{"compound": "triclinic ordered AlTa0.5Nb0.5N2O", "space_group": "P1, No. 1", "method": "HSE06@PBE", "calculated maximum gap around the Fermi energy [eV]": 4.388, "calculated HOMO-LUMO gap [eV]": 4.388}